{"compound": "CaF2 (calcium fluoride)", "space_group": "Fm-3m", "system": "rhodium substitutional on calcium", "method": "DD-RSH-CAM", "distance from the Rh atom to its nearest neighbour, F (charge -1) [Å]": 2.45, "displacement of the Rh atom from the lattice site (charge -1) [Å]": 0.00, "distance from the Rh atom to its nearest neighbour, F (charge -2) [Å]": 2.28, "displacement of the Rh atom from the lattice site (charge -2) [Å]": 1.24, "distance from the Rh atom to its nearest neighbour, F (charge -3) [Å]": 2.05, "displacement of the Rh atom from the lattice site (charge -3) [Å]": 1.26}